| Compound | System | Functional | Remark | Result |
|---|---|---|---|---|
| reaction Mo(CH2CHCH2)Cp(CO)2* + O* → Mo(cyclo[CCHCHCHCH])(CH2CHCH2)(CO)2* + OH* on Mo(111) | - | optB88-vdW//rev-vdW-DF2 | this method puts whole depositions too far uphill | reaction energy with each species adsorbed separately -0.50 eV |
| amorphous Si3N4 film surface with NH2 and NH site densities of 4.3 and 4.3 nm⁻², respectively | reaction C5H9O2* + H2 → tBuCOOH + H* at a full inhibitor layer of pivalic acid (bound by tBuCOOH + NH2* → C5H9O2* + NH3; 3.4 per nm²), 1.16 nm² supercell | HSE06-D3(BJ)//r²SCAN+rVV10 | r2SCAN+rVV10 missed its lab check on layers' densities and losses; its edge-sharing tetrahedra may be unusually reactive; one patch of a glass that a learned potential made; the slab has a lower form | ΔE, separated reactants → adsorbed products 0.07 eV; reaction energy to the fully separated products, referenced to the separated reactants 1.04 eV; desorption energy E_des of the gas-phase product 0.97 eV |
| H-terminated Si(100)-(2×1), one H per surface dimer atom | reaction Si-H* + Si2H6 → Si-SiH3* + SiH4, 1.18 nm² supercell | r²SCAN+rVV10 | not checked against measurements | ΔE, separated reactants → adsorbed products -0.45 eV; reaction energy to the fully separated products, referenced to the separated reactants -0.29 eV; desorption energy E_des of the gas-phase product 0.16 eV |
| dissociation of adsorbed Ru(CH3C(CH2)CHC(CH2)CH2) into Ru* and CH3C(CH2)CHC(CH2)CH2* on Ru(10-15) | - | rev-vdW-DF2 | this method puts whole depositions too far uphill | reaction energy with each species adsorbed separately -0.14 eV |
| the reaction Rh(cyclo[CCHCHCHCH])(CH2CHCHCH2)* → Rh(CH2CHCHCH2)* + cyclo[CCHCHCHCH]* on Rh(111) | - | optB88-vdW//rev-vdW-DF2 | this method puts whole depositions too far uphill | reaction energy with each species adsorbed separately 0.91 eV |
| otherwise H-covered Si(001)-2×1 | reaction Ge2H6(g) → GeH3* + GeH3* (dissociative adsorption; GeH3 goes to the Si atom and GeH3 to the C atom) at the two atoms of one dimer (bare Si and bare C), 2.36 nm² cell | ωB97M-V//r²SCAN+rVV10 with a CCSD(T) cluster correction | not checked against measurements; other bonds change too; the product isn't quite the equation's | reaction energy with the separated reactants as the zero of energy, to the product -1.05 eV |
| a-Al2O3 (7.2 OH/nm²) | reaction AlMe3 → AlMe2* + Me* (AlMe3 = trimethylaluminium), 1.11 nm² supercell | HSE06-D3(BJ)//r²SCAN+rVV10 | not checked against measurements; one patch of a glass that a learned potential made; other bonds change too; the slab has a lower form | ΔE, separated reactants → adsorbed products, annealed surface -1.95 eV |
| *HCO → *CO + *H over Ir(211) | - | rev-vdW-DF2 | not checked against measurements | reaction energy with each species adsorbed separately -1.12 eV |
| the reaction AlH2(CH2CHCH2)* → AlH2* + CH2CHCH2* on Al/Ir-terminated IrAl(110) | - | rev-vdW-DF2 | this method puts whole depositions too far uphill; a bond is so stretched that an adsorbate may be little more than its pieces | reaction energy with each species adsorbed separately -0.38 eV |
| reaction SiH2I2* → SiHI2* + H* on Si-terminated CoSi2(111) precovered with 4.0 (Cp) per nm² | surface cell area 1.49 nm² | optB88-vdW//rev-vdW-DF2 | not checked against measurements; the layer rearranges into a higher form than its reference, and a lower one may exist | reaction energy with each species adsorbed separately 0.46 eV |
| reaction SiH* → H* + Si* on Si-terminated HfSi(210) (axes b < c < a) | - | rev-vdW-DF2 | not checked against measurements | reaction energy with each species adsorbed separately -0.11 eV |
| dissociation of adsorbed HCO into adsorbed CH and O on Mo/Si-terminated tetragonal MoSi2(110) | - | rev-vdW-DF2 | not checked against measurements | reaction energy with each species adsorbed separately -1.37 eV |
| methylated amorphous SiO2 with 2.8 Si-CH3/nm² and 1.4 OH/nm² (model of SiOCH) | reaction Mo(PhEt)2 → Mo(PhEt)* + PhEt (Mo(PhEt)2 = bis(ethylbenzene)molybdenum), 1.45 nm² supercell | r²SCAN+rVV10 | not checked against measurements; one patch of a glass that a learned potential made; the slab may have a lower form | ΔE, separated reactants → adsorbed products 1.47 eV; reaction energy to the fully separated products, referenced to the separated reactants 2.22 eV; desorption energy E_des of the gas-phase product 0.75 eV |
| otherwise uncovered silicon (001) surface with 2×1 periodicity | reaction I* + H* → HI(g) (recombinative desorption) at the two atoms of one dimer (Si-I and Ge-H), 2.36 nm² surface cell | HSE06-D3(BJ)//r²SCAN+rVV10 | not checked against measurements | reaction energy ΔEr to the isolated products 2.64 eV |
| reaction SiN(CH3)2* → N(CH3)2* + Si* on Si-terminated tetragonal WSi2(112) | - | optB88-vdW//rev-vdW-DF2 | not checked against measurements | reaction energy with each species adsorbed separately -0.41 eV |
| clean NiSi(010) (Pnma setting, b the shortest axis) | reaction MoCl5 → MoCl4* + Cl* at a full inhibitor layer of aniline (bound by aniline → C6H6N* + H*; 2.7 per nm²), 1.13 nm² supercell | rev-vdW-DF2//r²SCAN+rVV10 | not checked against measurements; the slab has a lower form | ΔE, separated reactants → adsorbed products -2.19 eV |